Simulation summary

a free-standing (111) film of 5 cation layers cut from polar orthorhombic (Pca21) ZrO2 (polar axis c, at +1.5% biaxial strain, bare) was studied in r2SCAN+rVV10 (remark: not checked against measurements), where its layer-averaged cation Bader charge (cation layer 1, numbered from the positive face of the polarisation) equals 2.64 e, its layer-averaged cation Bader charge (cation layer 2, numbered from the positive face of the polarisation) equals 2.68 e, its layer-averaged cation Bader charge (cation layer 3, numbered from the positive face of the polarisation) equals 2.68 e, its layer-averaged cation Bader charge (cation layer 4, numbered from the positive face of the polarisation) equals 2.69 e and its layer-averaged cation Bader charge (cation layer 5, numbered from the positive face of the polarisation) equals 2.65 e.

a freestanding HfO$_{2}$ membrane with ($\bar{1}$11) faces and 5 cation layers, derived from the monoclinic P21/c polymorph (44 Å² surface cell, 1 NH$_{3}$ added to each of the top and bottom faces) was studied in r2SCAN+rVV10 (remark: not checked against measurements), where its ⟨q$_{Bader}$⟩ of cations in cation layer 1 (surface layer = 1, average of both faces) equals 2.63 e, its ⟨q$_{Bader}$⟩ of cations in cation layer 2 (surface layer = 1, average of both faces) equals 2.66 e and its ⟨q$_{Bader}$⟩ of cations in cation layer 3 (surface layer = 1, average of both faces) equals 2.66 e.

Within r2SCAN+rVV10, a free-standing β-Ga$_{2}$O$_{3}$ (100) slab (C2/m phase) with 6 cation layers (indexed on a 12.2 × 3.0 × 5.8 Å cell, 2×1 cell, with 1 × (3 O replaced by 2 N) on each face per 35 Å² cell) (remark: not checked against measurements) is found to have a ⟨q$_{Bader}$⟩ of cations in cation layer 1 (surface layer = 1, average of both faces) of 1.74 e, a ⟨q$_{Bader}$⟩ of cations in cation layer 2 (surface layer = 1, average of both faces) of 1.95 e and a ⟨q$_{Bader}$⟩ of cations in cation layer 3 (surface layer = 1, average of both faces) of 1.95 e.

an unsupported 6-cation-layer slab model of the rutile (P42/mnm) SnO$_{2}$ (101) surface (27 Å² surface cell, 3 HF added to each of the top and bottom faces) was studied in r2SCAN+rVV10 (remark: not checked against measurements), where its ⟨q$_{Bader}$⟩ of cations in cation layer 1 (surface layer = 1, average of both faces) equals 2.66 e, its ⟨q$_{Bader}$⟩ of cations in cation layer 2 (surface layer = 1, average of both faces) equals 2.60 e and its ⟨q$_{Bader}$⟩ of cations in cation layer 3 (surface layer = 1, average of both faces) equals 2.60 e.

a freestanding Hf$_{0.5}$Zr$_{0.5}$O$_{2}$ membrane with ($\bar{1}$11) faces and 6 cation layers, derived from the monoclinic P21/c polymorph (Hf planes alternating with Zr planes, no capping or adsorbates) was studied in r2SCAN+rVV10 (remark: not checked against measurements), where its ⟨q$_{Bader}$⟩ of cations in cation layer 1 (surface layer = 1, average of both faces) equals 2.63 e, its ⟨q$_{Bader}$⟩ of cations in cation layer 2 (surface layer = 1, average of both faces) equals 2.67 e and its ⟨q$_{Bader}$⟩ of cations in cation layer 3 (surface layer = 1, average of both faces) equals 2.67 e.

Within r2SCAN+rVV10, a (10$\bar{1}$0) slab in vacuum with 6 cation layers cleaved from bulk wurtzite GaN (space group P6_3mc) (2×1 surface unit cell, area 33 Å², H$_{2}$O adsorbed on both sides, 3 on each) (remark: not checked against measurements) is found to have a ⟨q$_{Bader}$⟩ of cations in cation layer 1 (surface layer = 1, average of both faces) of 1.72 e, a ⟨q$_{Bader}$⟩ of cations in cation layer 2 (surface layer = 1, average of both faces) of 1.62 e and a ⟨q$_{Bader}$⟩ of cations in cation layer 3 (surface layer = 1, average of both faces) of 1.62 e.

Within r2SCAN+rVV10, the 8-cation-layer α-Al$_{2}$O$_{3}$(10$\bar{1}$0) slab (corundum, R$\bar{3}$c) in vacuum (Miller indices referred to a 4.8 × 4.8 × 13.0 Å cell, clean surface) (remark: not checked against measurements) is found to have a ⟨q$_{Bader}$⟩ of cations in cation layer 1 (surface layer = 1, average of both faces) of 2.49 e, a ⟨q$_{Bader}$⟩ of cations in cation layer 2 (surface layer = 1, average of both faces) of 2.51 e, a ⟨q$_{Bader}$⟩ of cations in cation layer 3 (surface layer = 1, average of both faces) of 2.51 e and a ⟨q$_{Bader}$⟩ of cations in cation layer 4 (surface layer = 1, average of both faces) of 2.52 e.

a (10$\bar{1}$0) slab in vacuum with 6 cation layers cleaved from bulk wurtzite ZnO (space group P6_3mc) (2×1 surface unit cell, area 34 Å², HCl adsorbed on both sides, 2 on each) was studied in r2SCAN+rVV10 (remark: not checked against measurements), where its ⟨q$_{Bader}$⟩ of cations in cation layer 1 (surface layer = 1, average of both faces) equals 1.27 e, its ⟨q$_{Bader}$⟩ of cations in cation layer 2 (surface layer = 1, average of both faces) equals 1.27 e and its ⟨q$_{Bader}$⟩ of cations in cation layer 3 (surface layer = 1, average of both faces) equals 1.27 e.

an unsupported 7-cation-layer slab model of the rutile (P42/mnm) GeO$_{2}$ (001) surface (nothing adsorbed on either face) was studied in r2SCAN+rVV10 (remark: not checked against measurements), where its ⟨q$_{Bader}$⟩ of cations in cation layer 1 (surface layer = 1, average of both faces) equals 2.38 e, its ⟨q$_{Bader}$⟩ of cations in cation layer 2 (surface layer = 1, average of both faces) equals 2.53 e, its ⟨q$_{Bader}$⟩ of cations in cation layer 3 (surface layer = 1, average of both faces) equals 2.58 e and its ⟨q$_{Bader}$⟩ of cations in cation layer 4 (surface layer = 1, average of both faces) equals 2.58 e.

a free-standing (0001) film of 5 cation layers cut from wurtzite (P63mc) AlN (bare, faces named by its polarization as cut) was studied in r2SCAN+rVV10 (remark: not checked against measurements; the film left that phase as it relaxed, and what it became depends on the search), where its layer-averaged cation Bader charge (cation layer 1, numbered from the positive face of the polarisation) equals 2.41 e, its layer-averaged cation Bader charge (cation layer 2, numbered from the positive face of the polarisation) equals 2.44 e, its layer-averaged cation Bader charge (cation layer 3, numbered from the positive face of the polarisation) equals 2.44 e, its layer-averaged cation Bader charge (cation layer 4, numbered from the positive face of the polarisation) equals 2.44 e and its layer-averaged cation Bader charge (cation layer 5, numbered from the positive face of the polarisation) equals 2.41 e.